DFT results

Formula  Symmetry  Case  Theory  Bond length d of the most stretched Ni–Ni pair at a shear strain of 0% [Å]  Bond length d of the most stretched Ni–Ni pair at a shear strain of 1.4% [Å]  Bond length d of the most stretched Ni–Ni pair at a shear strain of 3.5% [Å]  Bond length d of the most stretched Ni–Ni pair at a shear strain of 7% [Å]  Bond length d of the most stretched Ni–Ni pair at a shear strain of 10.5% [Å]  Bond length d of the most stretched Ni–Ni pair at a shear strain of 14% [Å]
cubic Ni  Fm-3m, cubic  in shear on (111) along [-1-12], other stresses relaxed  PBEsol  2.450  2.458  2.471  2.497  2.528  2.564
cubic AlNi  Pm-3m, cubic  in shear on (110) along [1-10], other stresses relaxed  r2SCAN  2.860  2.881  2.915  2.976  3.041  3.109